Simulation summary

| Formula | Symmetry | Case | Functional | Remark | Result |
|---|---|---|---|---|---|
| beta-Ga2O3 | C2/m | Ge on Ga's site next to Ti on Ga's site | r²SCAN | - | energy of the lowest-lying structure found with net charge +2 and pair distance 4.47 Å, referenced to the closest pair -0.04 eV |
| Sr3SiO5 (tristrontium silicate) | I4/mcm | (100) face, terminated by Sr over 2 O | r²SCAN | The ionisation energy lies outside the usual range, so it may be wrong | outward displacement of the outermost Sr atoms relative to the slab centre -0.34 angstrom |
| m-zirconia | - | complex formed by an Al dopant on a Zr site and a Ge dopant on a Zr site | HSE | the host may rearrange around Al_Zr–Ge_Zr(+1) | ε(+1/0) − Ev 0.72 eV; Ec − ε(+1/0) 4.49 eV |
| Ba2GeSe2S2 | P21/m | (10-1) surface, ending in Ba over S, from the bulk band edges | r2SCAN+rVV10 | - | ionization energy 4.2 eV |
| WO2Cl2 (tungsten dichloride dioxide) | Pmc2_1 | antisite Cl on the O sublattice, Wyckoff site 2a, x = 0, y = 0.49, z = 0.48 | r2SCAN+rVV10 with HSE06 band edges | further charges may be stable | zero-phonon transition energy for hole capture by the q = 0 defect 2.31 eV; relaxation energy for hole capture in charge state 0 0.46 eV; mean phonon energy of the q → q + 1 hole-capture transition with q = 0 61 meV; classical hole capture barrier from the configuration coordinate diagram (initial charge 0) 1.87 eV; PL band maximum ħω_max for radiative capture of a VBM hole in charge state 0 1.85 eV; 300 K emission peak width (FWHM) for capture of a VBM hole by the 0 charge state 0.43 eV |
| weberite-type Ag2NiGaF7 | - | (011) face, terminated by Ag (out of AgNi2Ga) over 3 F, from the bulk band edges | HSE | - | ionization energy 7.5 eV |
| Ca4LaO(BO3)3 | Cm | interstitial H, in the growth that favours it most | r2SCAN with HSE06 band edges | - | E_form at the VBM (q = +1) -1.67 eV; E_form at the VBM (q = -1) 5.25 eV |
| ScTi2N | Cmmm | (010) face, terminated by Ti over ScN | r²SCAN | - | direction-averaged surface stress (tensile positive) -0.3 N/m |
| C4H10N4Na2O7 | P-1 | - | r2SCAN+rVV10 | - | formation energy from the elements -0.6 eV per atom |
| Ca5Ga6O14 | Cmc21 | La on Ca's site, site 4a at 0 0.03 0 | r2SCAN with HSE06 band edges | - | ε(+1/-1) − Ev 4.64 eV; Ec − ε(+1/-1) 0.27 eV |
| Ge2SiAs3 | C2/m | (20-1) surface, ending in As over As and As | r2SCAN+rVV10 | - | outward displacement of the outermost As atoms relative to the slab centre -0.01 angstrom |
| CdZnGe2P4 | I-4 | (110) face, terminated by P over ZnGe, from the bulk band edges | HSE | - | electron affinity χ 3.9 eV |